Computed values

Q: What does PBEsol give for Al solute atom at the [001] symmetric tilt Σ5 (210) grain boundary in face-centred cubic Rh (one solute atom per 0.81 nm²) (remark: the same calculation in r2SCAN missed its lab check)?
A: The segregation energy from a substitutional site in bulk Rh (negative if bound) (most stable site) is -0.35 eV.